Calculated properties

Task: estimate the DD-PBE0 on HSE06 geometries result for Al-site Ca adjacent to Al-site Zr in wurtzite AlN (P63mc) (charge -1, spin 1/2, about Cs symmetry, nucleus: Al with 4 N at 1.89 to 1.90 Å, 5.29 Å from the atom with the most spin) (remark: the isotropic part lacks core polarization).
Answer: isotropic ²⁷Al hyperfine coupling a 7.12 MHz and axial ²⁷Al hyperfine coupling b (A∥ = a + 2b) 0.41 MHz

Task: estimate the harmonic transition-state theory on r²SCAN+rVV10//rev-vdW-DF2 result for *NH3 + *F → *NH2 + *HF on the mixed Al/Ru-terminated RuAl(110) surface (remark: the same calculation in rev-vdW-DF2 missed its lab check on barriers; the slab's lower magnetic state isn't used).
Answer: log10 of the forward rate constant in s⁻¹ (200 °C, per site at unit coverages) -0.8, log10 of the forward rate constant in s⁻¹ (300 °C, per site at unit coverages) 1.3, log10 of the forward rate constant in s⁻¹ (400 °C, per site at unit coverages) 2.9 and log10 of the backward rate constant in s⁻¹ (300 °C, per site at unit coverages) 9.5

Q: What does r2SCAN meta-GGA give for the substitutional Ni-F pair (both on Cu sites) in Cu (Fm-3m) (108-site supercell, 4.33 Å apart, on lattice sites 4.37 Å apart, sharing 1 host neighbour)?
A: The shortest F-Cu distance is 2.24 Å and the displacement of F off the lattice site is 0.40 Å.

Q: What does PBEsol on rescaled r²SCAN geometries give for a freestanding 3.21-nm-thick (001)-oriented thin film of Al3Ti (I4/mmm) (D022 structure, 15 atomic layers, both faces Al-terminated, 300 K, current along [110]) (remark: not checked against measurements)?
A: The ballistic conductance per width is 15.4 G₀/nm, the ballistic conductance per cross-sectional area is 0.372 ×10¹⁵ S/m², the ratio to the bulk's ballistic conductance per area is 0.759 and the ratio to the bulk's conductivity (at the same constant relaxation time) is 0.593.

Task: estimate the rev-vdW-DF2//r²SCAN+rVV10 result for the reaction Sc* + 3 F* + 2 PMe3(g) → Sc vacancy + ScF3(PMe3)2(g) at a top Sc atom (originally bonded to 6 F) on ScF3(100) surface at a six-coordinate site (1.62 nm² cell) (remark: not checked against measurements; includes a rearrangement of the surface; the vacancy's form may be peculiar to r2SCAN+rVV10).
Answer: overall reaction energy per atom removed 2.32 eV

Q: What does ωB97X-D3(BJ) give for the reactant complex of the gas-phase ligand exchange Hf(CH3O)(CH3)3 + Al(CH3)3 → Hf(CH3)4 + Al(CH3O)(CH3)2 (singlet)?
A: The entropy at 298 K and 1 bar relative to the separated reactants is -203.7 J/(mol K), the Hf-Al distance (additional bond between the two reactants) is 2.69 Å, the Hf-Al Mayer bond order (additional bond between the two reactants) is 0.27, the Hf-C distance (additional bond between the two reactants) is 2.64 Å, the Hf-C Mayer bond order (additional bond between the two reactants) is 0.32 and the C-Al distance (additional bond between the two reactants) is 2.03 Å.

Task: estimate the binary-encounter-Bethe (BEB) theory on G0W0 levels//ωB97X-D3(BJ) result for gaseous RuH(iPr-amd)(CO)2 (name: dicarbonyl(N,N'-diisopropylacetamidinato)hydridoruthenium) (remark: not checked against measurements).
Answer: total electron-impact ionization cross section at 8 eV 0.0954 Å², total electron-impact ionization cross section at 10 eV 0.805 Å², total electron-impact ionization cross section at 12 eV 2.20 Å², total electron-impact ionization cross section at 15 eV 5.90 Å², total electron-impact ionization cross section at 20 eV 14.5 Å² and total electron-impact ionization cross section at 30 eV 27.1 Å²

Q: What does rev-vdW-DF2 give for TaF5 adsorbed on Si-terminated TaSi2(10-12) precovered with 7.9 Cl per nm² (1.53 nm² cell) (remark: this method missed its lab check on clean surfaces; the surface itself rearranges; the layer rearranges into a lower form than its reference; may include a further rebuilding of the surface)?
A: The adsorption energy (negative if bound) is -0.44 eV.

Task: estimate the DLPNO-CCSD(T)/CBS//B3LYP-D4 plus ωB97M-V/SMD solvation with no outer waters result for the conversion of [Sb(OH)6]⁻ by C6H6O2 into [Sb(C6H4O2)(OH)4]⁻ plus 2 H2O in aqueous solution (ligand, in any protonation state: catecholate) (remark: not checked against measurements, and ωB97M-V/SMD's mean absolute error on binding constants is 9.3 log units).
Answer: log10 of the equilibrium constant at 25 °C 8.1

Task: estimate the HSE06 ΔSCF result for an N atom (bonded to 1 Ge at 1.81 Å and 3 Ga at 1.98 to 2.13 Å; bonded to the added Ge; 1.5 Å into the GaN from the interface at the Ga face (0001) of GaN) at a Ga dangling bond (backed by three N) with Ge in place of the Ga (charge +2; 1.3 Å into the GaN from the interface at the Ga face (0001) of GaN) in a stack of (0001) GaN capped with Al2SiO5 (remark: atoms' shifts narrowly missed their lab check; one small model of the interface).
Answer: core-level N 1s binding-energy shift (relative to the same atom without the defect) 2.07 eV

Q: What does r2SCAN meta-GGA give for a N interstitial in zinc-blende Ge0.5Si0.5 (ordered model, charge +1) (remark: rough, as its electronic state depends on the k-points)?
A: The on-site force constant of N (softest direction) is 2.8 eV/Å², the on-site force constant of N (intermediate direction) is 22.3 eV/Å² and the on-site force constant of N (stiffest direction) is 31.3 eV/Å².

Task: estimate the harmonic transition-state theory on rev-vdW-DF2 result for bond cleavage in SiH2Cl2* forming SiH2Cl* + Cl* on Si-terminated tetragonal WSi2(112) after preadsorption of 8.0 Cl atoms nm⁻² (1.24 nm² cell) (remark: this method missed its lab check on clean surfaces' barriers; the layer has a lower arrangement that the search missed; the barrier may be too high, as the path starts above the reactants' lowest state; the surface itself rearranges; counts from the reactant's rearranged layer; the top may be too high, as its layer is in a higher form than the reactant's; may include a further rebuilding of the surface).
Answer: log10 of the reaction probability per collision from the gas (300 °C, if the layer doesn't block it) -20.6

Q: What does transition-state theory with Eckart tunneling on PBE0-D3(BJ)//ωB97X-D3(BJ) give for the gas-phase abstraction GeH4 + NH2 → GeH3 + NH3?
A: The log10 of the rate constant in cm³ molecule⁻¹ s⁻¹ (100 °C, high-pressure limit) is -11.4, the log10 of the rate constant in cm³ molecule⁻¹ s⁻¹ (200 °C, high-pressure limit) is -11.3, the log10 of the rate constant in cm³ molecule⁻¹ s⁻¹ (300 °C, high-pressure limit) is -11.2 and the log10 of the rate constant in cm³ molecule⁻¹ s⁻¹ (400 °C, high-pressure limit) is -11.1.

Q: What does ωB97M-V/SMD//B3LYP-D4 give for the aqueous cleavage of the Si-O bond of Si(CH3)(OH)2-OSiH3 (a cluster model of a low-k organosilicate) by water (6 further explicit waters, in pure water, associative path) (remark: this method missed its lab check)?
A: The Gibbs energy of the reactant complex relative to the separated reactants (25 °C) is 8.0 kJ/mol, the Gibbs energy of the intermediate relative to the separated reactants (adduct, 25 °C) is 95.2 kJ/mol, the Gibbs energy of the second transition state relative to the separated reactants (Si-O breaks, 25 °C) is 103.7 kJ/mol and the Gibbs energy of the product complex relative to the separated reactants (25 °C) is 27.3 kJ/mol.

Q: What does RPBE on r²SCAN geometries give for an Mg atom inserted into amorphous TiB2 (relaxed from the largest voids, mean over sites) (remark: not checked against measurements; a learned potential made the glass; the glass settled further at some sites; an estimate, as the glass settled further at some sites)?
A: The solution energy (against bulk Mg) is 0.36 eV.

Task: estimate the rev-vdW-DF2 result for the band of the bend of OH bonded to Ga (the lower in wavenumber of 2 such; one mode per cell) on amorphous InGaZnO4 with 6.9 OH per nm² (1.2 nm² cell) (remark: such values missed their lab check in r2SCAN+rVV10; one small patch, and a learned potential made the glass).
Answer: harmonic wavenumber 823 cm-1

Task: estimate the r²SCAN+rVV10 result for the reaction Si-N + CH3OH → Si-OCH3 + H-N of one molecule with one Si-N bond in amorphous phase of Si2N2O (at one 1.72 Å bond picked for a low transition state, with the attacked Si bonded to 1 O and 3 N, and the leaving N to 3 Si at angles of 87° and 122° to the bond) (remark: this method missed its lab check on reaction energies; a learned potential made the glass; the attacked bond doesn't fully break).
Answer: free energy of reaction (each gas at 1 bar, 25 °C) 0.89 eV, free energy of reaction (each gas at 1 bar, 400 °C) 1.66 eV and free energy of reaction (each gas at 1 bar, 900 °C) 2.64 eV

Task: estimate the transition-state theory with Eckart tunneling on PBE0-D3(BJ)//ωB97X-D3(BJ) result for gas-phase ligand exchange between HfHI3 and SiH4 to form HfH2I2 and SiH3I (remark: not checked against measurements).
Answer: log10 of the rate constant in cm³ molecule⁻¹ s⁻¹ (100 °C, high-pressure limit) -25.4, log10 of the rate constant in cm³ molecule⁻¹ s⁻¹ (200 °C, high-pressure limit) -22.2, log10 of the rate constant in cm³ molecule⁻¹ s⁻¹ (300 °C, high-pressure limit) -20.6 and log10 of the rate constant in cm³ molecule⁻¹ s⁻¹ (400 °C, high-pressure limit) -19.6

Q: What does r²SCAN+rVV10//rev-vdW-DF2 give for the reaction HfI4* + SiI3* → HfI3* + SiI4* on Si-terminated HfSi(210) (axes b < c < a) (remark: the same calculation in rev-vdW-DF2 missed its lab check; an adsorbate has partly split; close to its periodic image, so may depend on the cell's size; the barrier may be too low, as DFT didn't follow the whole path; a much lower path may exist)?
A: The activation barrier from the separately adsorbed reactants is 1.33 eV.

Task: estimate the r²SCAN+rVV10 result for the reaction Zr-O + H2 → Zr-H + H-O of one molecule with one Zr-O bond in amorphous phase of Zr2Al2O7 (at one 2.17 Å bond picked as typical, with the attacked Zr bonded to 7 O, and the leaving O to 1 Al and 2 Zr at angles of 97° and 107° to the bond) (remark: not checked against measurements; a learned potential made the glass; the search is unsure in glasses with a metal).
Answer: energy of the molecule beside the bond before it reacts (relative to the free gas and the empty glass) 0.54 eV

Task: estimate the HSE06 on r²SCAN+rVV10 geometries result for NaCl-type Al0.75Sc0.25N with 4.17% Mg and 4.17% Si substitution on the cation sublattice (stress-free, one quasi-random Al32Sc12Si2Mg2N48 cell) (remark: this method missed its lab check).
Answer: calculated band gap (counting any defect levels) 3.0 eV

Task: estimate the HSE06 ΔSCF on r²SCAN+rVV10 geometries result for a surface Cu atom (bonded to 2 O; 0.7 Å below the adsorbate-free surface's top heavy atom) beside reacted SiHMe3 (split into C3H9Si (on O) and OH (with O from the slab, with no bond to the surface)) on Cu2O(111) (clean surface) (coverage 0.81 per nm²) (remark: its lab check passed, but had no case like this; another termination may be more stable; the surface is metastable, as it has a lower form; includes a rearrangement of the slab; its calibration, in a metal, may not carry over; other products may be lower; less sure for a transition metal in a compound).
Answer: core-level Cu 2p3/2 binding energy (from the vacuum level of the adsorbate-free surface, calibrated to one measured line) 937.83 eV

Task: estimate the r2SCAN meta-GGA result for interstitial Ga in zinc-blende GaP (F-43m) (net spin 1 μB at charge 0 and 0 μB at charge -1) (remark: one charge is never the lowest (negative U)).
Answer: mass-weighted displacement ΔQ between the charge states (0/-1) 3.42 amu^½ Å and largest displacement of an atom between the charge states (0/-1) 0.33 Å

Q: What does HSE06 hybrid DFT give for an Al substitutional adjacent to a Te substitutional in diamond cubic Si (in its lowest form at each charge) (remark: a charge isn't stable at this strain)?
A: The transition level above the valence band top at -2% biaxial strain in the (001) plane in the most favourable orientation (+1/0) is 0.904 eV and the transition level above the valence band top at +2% biaxial strain in the (001) plane in the most favourable orientation (+1/0) is 0.862 eV.

Task: estimate the r²SCAN ΔSCF on r²SCAN+rVV10 geometries result for a C atom (in C8H11O2Si; bonded to H and 2 C; one of 5 alike) of the adsorbed product of the step O-H* + SiPh(OMe)3 → O-SiPh(OMe)2* + MeOH on hydroxylated α-cristobalite SiO2(101) (single silanols, 4.9 OH/nm²) (coverage 0.61 per nm²) (remark: not checked against measurements; the product may have lower forms).
Answer: core-level C 1s binding-energy shift (relative to C bonded to H and 2 C in gaseous SiPh(OMe)3, a mean over 2 such atoms) 0.30 eV, initial-state part of the C 1s shift (relative to C bonded to H and 2 C in gaseous SiPh(OMe)3, a mean over 2 such atoms) 0.70 eV and final-state (screening) part of the C 1s shift (relative to C bonded to H and 2 C in gaseous SiPh(OMe)3, a mean over 2 such atoms) -0.40 eV

Task: estimate the binary-encounter-Bethe (BEB) theory on G0W0 levels//ωB97X-D3(BJ) result for gaseous SnFI (name: fluoroiodotin) (remark: this method missed its lab check).
Answer: peak total electron-impact ionization cross section 10.5 Å²

Task: estimate the ωB97M-V/SMD//B3LYP-D4 with 12 explicit outer waters result for the aqueous equilibrium [Ge(OH)4] + C9H7NO ⇌ [Ge(C9H6NO)(OH)3] + H2O (ligand, in any protonation state: 8-hydroxyquinolinate) (remark: not checked against measurements, and ωB97M-V/SMD's mean absolute error on binding constants is 2.5 log units).
Answer: log10 of the equilibrium constant at 25 °C 6.3 and standard Gibbs energy of reaction at 25 °C -36.0 kJ/mol

Q: What does r2SCAN meta-GGA give for an O atom (bonded to 4 Zn; 2.90 Å from the defect) at interstitial H (charge -1; as H on metal; nearest metals Zn at 1.6 Å, Zn at 1.7 Å, In at 2.9 Å, In at 2.9 Å and Zn at 3.0 Å) in amorphous oxide with a metal composition of In:Ga:Zn = 1:1:4 (remark: not checked against measurements; a learned potential made the glass; usually not the lowest form at this charge; without the cell's charged background, about 0.2 eV higher per unit of positive charge; with the core hole its sign may differ)?
A: The initial-state O 1s binding-energy shift (relative to its element's mean in the defect-free film) is -0.35 eV and the initial-state O 1s binding-energy shift (relative to the same atom without the defect) is 0.04 eV.

Q: What does r²SCAN+rVV10 give for a Se vacancy decorated with N near the amorphous Al2O3/monolayer WSe2 interface (1.6 Å into the monolayer WSe2 from interface 1) (remark: one site in one model; includes a wider rearrangement of the stack; not checked against measurements)?
A: The binding energy (positive if bound) relative to a free N atom (charge 0 before and after) is 6.63 eV, the binding energy (positive if bound) relative to a free N atom (charge -1 before and after) is 7.40 eV, the binding energy (positive if bound) relative to a free N atom (Fermi level at the VBM of monolayer WSe2) is 6.63 eV, the binding energy (positive if bound) relative to a free N atom (Fermi level at mid-gap of monolayer WSe2) is 7.04 eV and the binding energy (positive if bound) relative to a free N atom (Fermi level at the CBM of monolayer WSe2) is 7.40 eV.

Q: What does r2SCAN meta-GGA give for Cd-site Zn in zinc-blende CdTe (charge 0)?
A: The Bader charge of Te (mean over 4 atoms 2.7 Å from the defect's centre) is -0.60 e, the Bader charge of Cd (mean over 11 atoms 4.6 Å from the defect's centre) is 0.61 e and the Bader charge of Te (mean over 4 atoms 5.4 Å from the defect's centre) is -0.61 e.

Task: estimate the BEEF-vdW on rescaled rev-vdW-DF2 geometries result for subsurface interstitial C under the ferromagnetic Co(0001) surface (2.1 C atoms/nm², most stable site up to 2.15 Å deep) (remark: the same calculation in rev-vdW-DF2 missed its lab check on pure metals).
Answer: absorption energy (C taken from gaseous CH4 minus 2 H2, negative if exothermic) 2.26 eV and energy relative to C on the surface 0.12 eV

Q: What does RPBE on r²SCAN geometries give for Cd diffusion via vacancies in Ni2Al3 (P-3m1) (on Al's site, paired with a vacancy of Al) (remark: not checked against measurements; an upper bound; activation energies built on it missed their lab check)?
A: The migration barrier (within the (001) plane) is 0.99 eV, the upper bound on the migration barrier (in all three dimensions) is 1.41 eV and the top of the highest hop in which the guest moves (above the lowest guest-vacancy pair) is 0.48 eV.